DFT results

r²SCAN+rVV10 gives the reaction Ru(C6H6)(chd·H)* + H2 → RuH(C6H6)(chd·H)* + H* (with that H on an atom that held the fragment) on methylated amorphous SiO2 (a model of SiOCH), with 2.8 Si-CH3 and 1.4 OH per nm², carrying the product of O-H* + Ru(C6H6)(chd) → O-Ru(C6H6)(chd·H)* (1.45 nm² cell) (remark: one patch of a glass that a learned potential made; the slab may have a lower form) a QTAIM charge of the reacting O atom at the transition state of -1.57 e and a QTAIM charge of the reacting Ru atom at the transition state of 0.88 e.